Crystal; Symmetry; Case; Method; Remark; Result
tetragonal O3W; P4/ncc; Sc dopant on a W site, 1 out of 8; r2SCAN meta-GGA; doubtful; net spin magnetic moment per cell 3 μB
tetragonal Bi2BrO4Sm; P4/mmm; neutral Sm vacancy, supercell of 32 atoms; HISS; -; "net spin magnetic moment per cell 12.07 μB; maximum spin magnetic moment on a single atom 4.844 μB"